Simulation summary

We ran r2SCAN+rVV10 on yttrium- and silicon-doped Pca2_1 HfO2 with the two dopants on 6.25% and 3.12% of the cation sites respectively and 1.56% of the O sites vacant for charge compensation (relaxed lattice parameters and positions (zero stress), one Hf29Y2SiO63 SQS, no configurational averaging) and found that its Bader charge of Y (average) is 2.25 e, its Bader charge of Hf (average) is 2.73 e, its Bader charge of Si (average) is 3.30 e and its Bader charge of O (average) is -1.38 e.
We ran r2SCAN+rVV10 on monoclinic (P21/c) ZrO2 with Y on 6.25% of the cation sites and compensating vacancies on 1.56% of the O sites (clamped to the polar phase's (001) plane at -3% biaxial strain, in its own lowest orientation, one quasi-random Zr30Y2O63 cell) and found that its Bader charge of Y (average) is 2.23 e, its Bader charge of Zr (average) is 2.67 e and its Bader charge of O (average) is -1.34 e.